{"formula": "BaSrTi2O6", "sg": "I4mm", "case": "+1.2% biaxial strain in the (001) plane", "xc": "r²SCAN", "energy difference ΔE with respect to the unstrained lattice [meV/atom]": 3.453, "avg. in-plane stress (+ = tension) [GPa]": 3.844}
{"formula": "monoclinic Si2GeO6", "sg": "C2, no. 5", "case": "+0.75% biaxial strain in the (001) plane", "xc": "rigid-ion Morse (force field)", "energy difference ΔE with respect to the unstrained lattice [meV/atom]": 0.335, "avg. in-plane stress (+ = tension) [GPa]": 0.527}
{"formula": "hexagonal Mo2CrTaN4", "sg": "P-6m2, no. 187", "case": "-1.5% uniaxial strain along [11-20]", "xc": "PET-OMat-S (machine-learned potential)", "energy difference ΔE with respect to the unstrained lattice [meV/atom]": 3.373, "uniaxial normal stress (compression negative) [GPa]": -7.401}
{"formula": "CaPbTe2", "sg": "P4/mmm", "case": "+0.8% biaxial strain in the (001) plane", "xc": "PET-MAD-S 1.6 (machine-learned potential)", "energy difference ΔE with respect to the unstrained lattice [meV/atom]": 1.437, "avg. in-plane stress (+ = tension) [GPa]": 0.835}
{"formula": "monoclinic HfTiO4 (hafnium titanate)", "sg": "C2, no. 5", "case": "+1% biaxial strain in the (001) plane", "xc": "PET-OMat-S (machine-learned potential)", "energy difference ΔE with respect to the unstrained lattice [meV/atom]": 1.841, "avg. in-plane stress (+ = tension) [GPa]": 2.219}
{"formula": "LaAlO3", "sg": "Imma", "case": "+3.6% biaxial strain in the (001) plane, other dimensions held", "xc": "GGA-PBE", "energy difference ΔE with respect to the unstrained lattice [meV/atom]": 35.45, "avg. in-plane stress (+ = tension) [GPa]": 12.94}
{"formula": "rock-salt TiN", "sg": "Fm-3m", "case": "-4.5% biaxial strain in the (001) plane", "xc": "GFN1-xTB (tight binding)", "energy difference ΔE with respect to the unstrained lattice [meV/atom]": 48.87, "avg. in-plane stress (+ = tension) [GPa]": -20.15}
{"formula": "SrC2N2Se2", "sg": "C2/c", "case": "-2.4% uniaxial strain along [001]", "xc": "PET-MAD-S 1.6 (machine-learned potential)", "energy difference ΔE with respect to the unstrained lattice [meV/atom]": 1.378, "uniaxial normal stress (compression negative) [GPa]": -0.905}
{"formula": "hexagonal SiGe", "sg": "P-6m2, no. 187", "case": "-1.5% biaxial strain in the (10-10) plane", "xc": "GGA-PBE", "energy difference ΔE with respect to the unstrained lattice [meV/atom]": 5.725, "avg. in-plane stress (+ = tension) [GPa]": -2.828}
{"formula": "orthorhombic Zr2PbBaO6", "sg": "Pmm2, no. 25", "case": "+2.25% shear strain between [001] and [100]", "xc": "GGA-PBE", "energy difference ΔE with respect to the unstrained lattice [meV/atom]": 1.208, "τ [GPa]": 1.153}
{"formula": "MgSiO3", "sg": "Pbcn", "case": "-3% biaxial strain in the (010) plane", "xc": "rigid-ion Morse (force field)", "energy difference ΔE with respect to the unstrained lattice [meV/atom]": 13.68, "avg. in-plane stress (+ = tension) [GPa]": -6.510}
{"formula": "Ta5Nb5Ge6", "sg": "Cm", "case": "+2.4% shear strain between [010] and [100]", "xc": "PET-OMat-S (machine-learned potential)", "energy difference ΔE with respect to the unstrained lattice [meV/atom]": 3.922, "τ [GPa]": 3.086}
{"formula": "monoclinic Ge2SbPO", "sg": "Cm, no. 8", "case": "-0.75% biaxial strain in the (100) plane", "xc": "GGA-PBEsol", "energy difference ΔE with respect to the unstrained lattice [meV/atom]": 0.969, "avg. in-plane stress (+ = tension) [GPa]": -0.920}
{"formula": "SnSi3", "sg": "P3m1", "case": "+4.5% shear strain between [11-20] and [0001]", "xc": "PET-OMAD-S (machine-learned potential)", "energy difference ΔE with respect to the unstrained lattice [meV/atom]": 4.174, "τ [GPa]": 1.215}
{"formula": "rhombohedral Fe2O3 (diiron trioxide)", "sg": "R-3c, no. 167", "case": "-3% uniaxial strain along [0001], other dimensions held", "xc": "rigid-ion Morse (force field)", "energy difference ΔE with respect to the unstrained lattice [meV/atom]": 9.465, "uniaxial normal stress (compression negative) [GPa]": -10.78}
{"formula": "sphalerite-type cadmium(II) telluride", "case": "-1% biaxial strain in the (111) plane", "xc": "bond-order (force field)", "energy difference ΔE with respect to the unstrained lattice [meV/atom]": 1.486, "avg. in-plane stress (+ = tension) [GPa]": -0.703}
{"formula": "monoclinic SnSiO4", "sg": "P2, no. 3", "case": "-2% uniaxial strain along [010]", "xc": "PET-OMat-S (machine-learned potential)", "energy difference ΔE with respect to the unstrained lattice [meV/atom]": 0.708, "uniaxial normal stress (compression negative) [GPa]": -0.697}
{"formula": "2H-carborundum", "case": "-0.75% biaxial strain in the (0001) plane", "xc": "GGA-PBE", "energy difference ΔE with respect to the unstrained lattice [meV/atom]": 2.296, "avg. in-plane stress (+ = tension) [GPa]": -4.536}
{"formula": "LiF", "sg": "Fm-3m", "case": "-0.5% biaxial strain in the (001) plane", "xc": "r²SCAN", "energy difference ΔE with respect to the unstrained lattice [meV/atom]": 0.352, "avg. in-plane stress (+ = tension) [GPa]": -0.795}
{"formula": "cubic PtTiSi", "sg": "F-43m, no. 216", "case": "-2.4% biaxial strain in the (001) plane, other dimensions held", "xc": "SevenNet-0 (machine-learned potential)", "energy difference ΔE with respect to the unstrained lattice [meV/atom]": 23.21, "avg. in-plane stress (+ = tension) [GPa]": -9.659}
{"formula": "tetradymite-type Sb2SeTe2", "sg": "R-3m", "case": "+1% biaxial strain in the (0001) plane", "xc": "MACE-MPA-0+D3(BJ) (machine-learned potential)", "energy difference ΔE with respect to the unstrained lattice [meV/atom]": 0.983, "avg. in-plane stress (+ = tension) [GPa]": 0.519}
{"formula": "trigonal HfSSe", "sg": "P3m1, no. 156", "case": "-0.5% biaxial strain in the (0001) plane", "xc": "PBE+D3(BJ)", "energy difference ΔE with respect to the unstrained lattice [meV/atom]": 0.614, "avg. in-plane stress (+ = tension) [GPa]": -0.792}
{"formula": "MgO", "sg": "Fm-3m", "case": "+1.5% biaxial strain in the (111) plane", "xc": "PET-OMat-S+D3(BJ) (machine-learned potential)", "energy difference ΔE with respect to the unstrained lattice [meV/atom]": 4.910, "avg. in-plane stress (+ = tension) [GPa]": 5.511}
{"formula": "MoO2 (molybdenum(IV) oxide)", "case": "2D sheet, +4% biaxial strain in its plane", "xc": "GGA-PBEsol", "energy difference ΔE with respect to the unstrained lattice [meV/atom]": 69.88, "mean normal membrane stress (tension positive) [N/m]": 11.41}